r2SCAN meta-GGA gives Y₂S₃ (P2₁/m) a m*_h (∥ [101̄]) of 0.37 m0, a hole effective mass along the b axis of 1.9 m0 and a m*_h (2° off [101]) of 2.3 m0.